{"compound": "BaSc₆Ir₆Al₂Sb₂", "space_group": "No. 115", "method": "r2SCAN meta-GGA", "formation energy [eV/atom]": -1.1}
{"compound": "Cd₃ZnTe₄", "space_group": "No. 186", "method": "r2SCAN+rVV10", "formation energy [eV/atom]": -0.5}
{"compound": "Li₂Ni₂Al₃", "space_group": "No. 139", "method": "r2SCAN meta-GGA", "formation energy [eV/atom]": -0.4}
{"compound": "RbAcTa₂O₇", "space_group": "No. 123", "method": "r2SCAN meta-GGA", "formation energy [eV/atom]": -3.2}
{"compound": "PtSiS", "space_group": "No. 198", "method": "r2SCAN+rVV10", "formation energy [eV/atom]": -0.8}
{"compound": "Hf₂Ti₁₉Al₃₉", "space_group": "No. 47", "method": "r2SCAN meta-GGA", "formation energy [eV/atom]": -0.5}
{"compound": "MgZnWO₅", "space_group": "No. 15", "method": "r2SCAN meta-GGA", "formation energy [eV/atom]": -2.3}
{"compound": "Ti₆NiPd", "space_group": "No. 99", "method": "r2SCAN meta-GGA", "formation energy [eV/atom]": -0.2}
{"compound": "NiPt2", "space_group": "P-3m1", "method": "r2SCAN meta-GGA", "formation energy [eV/atom]": -0.1}
{"compound": "beta-tantalum oxide nitride", "method": "r2SCAN meta-GGA", "formation energy [eV/atom]": -2.2}
{"compound": "ScZrN₂", "space_group": "No. 141", "method": "r2SCAN meta-GGA", "formation energy [eV/atom]": -2.1}
{"compound": "Zn₇BeTeSe₇", "space_group": "No. 156", "method": "r2SCAN meta-GGA", "formation energy [eV/atom]": -0.8}
{"compound": "Y8Ru3Pt21", "space_group": "Fm-3m", "method": "r2SCAN meta-GGA", "formation energy [eV/atom]": -0.9}
{"compound": "LiAgAlBS₄", "space_group": "No. 82", "method": "r2SCAN meta-GGA", "formation energy [eV/atom]": -0.9}
{"compound": "K₃BiO", "space_group": "No. 1", "method": "r2SCAN meta-GGA", "formation energy [eV/atom]": -1.0}
{"compound": "BaHgSe₂", "space_group": "No. 29", "method": "r2SCAN+rVV10", "formation energy [eV/atom]": -1.3}